Compound	Functional	Density of states N(E) averaged over approximately EF ± 0.2 eV [states/eV per atom]	Average Fermi velocity [10⁵ m/s]
1T-palladium diselenide	GGA-PBEsol	0.416	5.825